First-principles data

Formula & Symmetry & Functional & Calculated widest gap near the Fermi level [eV] & Calculated gap between filled and empty levels [eV] \\
\hline
trigonal SiBi4Te7 & P-3m1 & HSE & 0.933 & 0.933 \\